Simulation summary

Formula, Space group, Theory, Remark, Energy of mixing from Cu2NiSn and Cu2NiIn in the P4/nmm structure [meV/atom]
orthorhombic SnInNi2Cu4, "Imma, no. 74", SOGGA11, doubtful: it includes the strain energy of another functional's geometry, -1.176
tetragonal SnIn3Ni4Cu8, "I4mm, no. 107", SOGGA11, doubtful: it includes the strain energy of another functional's geometry, -0.363